Simulation summary

Calculations on PdNb8Si2Sb4 (I-42m) with r2SCAN yield a DOS at the Fermi level (SOC included) of 0.52 per eV per atom.
With r²SCAN+rVV10, we obtain for the Y-Rh-Bi compound Y2RhBi (P21/m) a DOS at the Fermi level (SOC included) of 0.18 per eV per atom.
With r2SCAN, we obtain for tungsten manganese silicide (W2Mn3Si) (P63/mmc) a DOS at the Fermi level (SOC included) of 0.44 per eV per atom and a cohesive energy E_c including the spin-orbit interaction of 5.06 eV per atom.
With r2SCAN, we obtain for Ca2Pt4Ga3 (Cmce) a DOS at the Fermi level (SOC included) of 0.36 per eV per atom.
With r2SCAN, we obtain for the Y-Mg-Cu-Au compound Y3Mg3CuAu2 (P-62m) a DOS at the Fermi level (SOC included) of 0.64 per eV per atom.
Calculations on RbSrSnSe3 (Cmcm) with r²SCAN+rVV10 yield a DOS at the Fermi level (SOC included) of 0.08 per eV per atom.
With r2SCAN, we obtain for silver gold germanide (AgAu14Ge) (Amm2) a DOS at the Fermi level (SOC included) of 0.36 per eV per atom.
Calculations on strontium silver lead fluoride (SrAg2PbF8) (Pmmm) with r2SCAN yield a DOS at the Fermi level (SOC included) of 0.17 per eV per atom.
Calculations on niobium tungsten boride (Nb3WB4) (Pm) with r2SCAN yield a DOS at the Fermi level (SOC included) of 0.28 per eV per atom and a cohesive energy E_c including the spin-orbit interaction of 7.17 eV per atom.
Calculations on Ta4Nb4Tc (I4/mmm) with r2SCAN yield a DOS at the Fermi level (SOC included) of 1.09 per eV per atom.
Calculations on ordered WTe0.5S1.5 (P-6m2) with r²SCAN+rVV10 yield a DOS at the Fermi level (SOC included) of 0.02 per eV per atom.
With r2SCAN, we obtain for WPt5Cu2 (I4/mmm) a DOS at the Fermi level (SOC included) of 0.88 per eV per atom and a cohesive energy E_c including the spin-orbit interaction of 5.33 eV per atom.
Calculations on CaLaRu2Sn2 (P4mm) with r2SCAN yield a DOS at the Fermi level (SOC included) of 0.59 per eV per atom.
With r2SCAN, we obtain for ordered ScSb0.5P0.5 (P63/mmc) a DOS at the Fermi level (SOC included) of 0.23 per eV per atom.
Calculations on the Sr-Ir-Pt-Zn compound Sr2IrPtZn6 (Fm-3m) with r2SCAN yield a DOS at the Fermi level (SOC included) of 0.19 per eV per atom.
Calculations on the Hf-Ru-Pd compound Hf2RuPd (P4/mmm) with r2SCAN yield a DOS at the Fermi level (SOC included) of 0.68 per eV per atom.
With r2SCAN, we obtain for the W-Rh-Zn compound WRh2Zn2 (Cmmm) a DOS at the Fermi level (SOC included) of 0.42 per eV per atom and a cohesive energy E_c including the spin-orbit interaction of 4.46 eV per atom.
With r2SCAN, we obtain for gold silver germanide (Au2AgGe) (P4/mmm) a DOS at the Fermi level (SOC included) of 0.30 per eV per atom.
With r2SCAN, we obtain for hafnium selenide (Hf4Se) (I-42d) a DOS at the Fermi level (SOC included) of 0.27 per eV per atom.
Calculations on PaRuRh2H (P4/mmm) with r2SCAN yield a DOS at the Fermi level (SOC included) of 0.55 per eV per atom.
With r²SCAN+rVV10, we obtain for ZrTe2 (P63mc) a DOS at the Fermi level (SOC included) of 0.29 per eV per atom.
Calculations on Y4PuSe5 (Immm) with r2SCAN yield a DOS at the Fermi level (SOC included) of 0.58 per eV per atom.
With r2SCAN, we obtain for Sr2IrAuIn4 (Amm2) a DOS at the Fermi level (SOC included) of 0.45 per eV per atom.
Calculations on V4InSnC2 (P-6m2) with r2SCAN yield a DOS at the Fermi level (SOC included) of 0.66 per eV per atom.